With HSE, we obtain for Na4Ni5O10 (P-1) a max abs(m) in Ni atomic spheres of 1.69 μB and a max abs(m) in O atomic spheres of 0.13 μB. With r²SCAN, we obtain for ordered AuIn0.8Al0.2 (P1) an electronic density of states at the Fermi level N(EF) of 0.31 per eV per atom. Calculations on La3Ir2 (P-3m1) with r²SCAN yield an electronic density of states at the Fermi level N(EF) of 0.68 per eV per atom. With r²SCAN, we obtain for NaBeH3 (P21/c) an effective mass of electrons of 1.10 m₀.